Crystal	Symmetry	System	Theory	Remark	Result
Fr2KAgF6	Fm-3m, no. 225	-	DFT-PBEsol	doubtful: the average over energy may be far from the value at the Fermi level itself, and can even change the other way	density of states within about 0.4 eV of the Fermi energy 0.553 states/eV per atom
(100) AgHg2AlS4 surface	I-42m, no. 121	5.8 Å film	DFT-r2SCAN	-	electron affinity 4.19 eV